{"compound": "AlRh", "space_group": "Pm-3m, no. 221", "system": "off-center N on Rh's site", "method": "PBEsol", "remark": "not checked against measurements; may not be converged with the cell's size", "E_f − E_f,min for N sites, Rh-rich limit bounded by zero native defect formation energy [eV]": 0.00, "E_f − E_f,min for N sites, Al-rich limit bounded by zero native defect formation energy [eV]": 0.00, "ΔE_f relative to the most stable N site (midpoint chemical potentials) [eV]": 0.00}
{"compound": "pre-reaction complex of the gas-phase oxidative addition Pt(CH3)2(CO) + HCl → PtH(CH3)2Cl(CO)", "system": "total electron spin 0", "method": "ωB97M-V//ωB97X-D3(BJ)", "remark": "not checked against measurements", "H(298 K) − ΣH(free reactants, 298 K) [kJ/mol]": -43.5}
{"compound": "amorphous oxide with a metal composition of In:Ga:Zn = 3:1:1", "system": "Zn atom (bonded to 4 O; 3.43 Å from the defect) at an O vacancy (charge 0; the missing O was bonded to 2 In and 1 Zn; nearest metals In at 1.7 Å, Zn at 1.8 Å, In at 1.9 Å, In at 3.3 Å and Zn at 3.3 Å)", "method": "LAK on r²SCAN geometries", "remark": "such values missed their lab check; a learned potential made the glass; it may ionize in a larger cell; includes a lasting rearrangement of the glass", "nuclear quadrupole coupling constant C_Q of ⁶⁷Zn [MHz]": 32.3}
{"compound": "clean GaAs(111)A-2×2", "system": "neutral P atom on As's site, 1.66 nm² cell", "method": "r²SCAN+rVV10", "Bader charge of the P atom (in the second atomic layer (a fourfold site)) [e]": -0.94, "Bader charge of the P atom (in the second atomic layer (a threefold site)) [e]": -0.76, "Bader charge of the P atom (in the fourth atomic layer) [e]": -0.90, "Bader charge of the P atom (in the sixth atomic layer) [e]": -0.90}
{"compound": "gas-phase reaction AlH(CH3)2 → Al(CH3) + CH4", "method": "CCSD(T)//PBE0-D3(BJ)", "remark": "not checked against measurements", "reaction enthalpy at 298 K [kJ/mol]": 98.7}
{"compound": "substitutional N on the O site in amorphous Ga-Zn-O (Ga:Zn = 5:1)", "system": "in place of an O atom that had three Ga neighbors at 1.79, 1.88 and 1.91 Å, Fermi level at the bottom of the conduction band, with 1/2 N2 and 1/2 O2 as references", "method": "r2SCAN", "remark": "a learned potential made the glass; not checked against measurements, and a related check on crystals missed; one site in one model", "charged-state formation energy (q = +1) [eV]": 6.28, "charged-state formation energy (q = -1) [eV]": 3.12}
{"compound": "gaseous B(NHMe)3", "system": "name: tris(methylamino)borane", "method": "PBE0-D3(BJ)//ωB97X-D3(BJ)", "vertical ionization energy [eV]": 7.92}
{"compound": "Gd-doped tetragonal (P42/nmc) Hf0.5Zr0.5O2 with Gd on 6.25% of cation sites and compensating vacancies on 1.56% of O sites", "system": "epitaxial constraint: polar phase (111), biaxial strain 0%, orientation of lowest energy for this phase, 1 SQS, Hf15Zr15Gd2O63", "method": "LDA", "remark": "the same calculation in r2SCAN+rVV10 missed its lab check; the tetragonal cell is distorted, and is tetragonal only on average", "total energy difference with respect to the Pca2_1 ferroelectric film [meV per formula unit]": 3.9}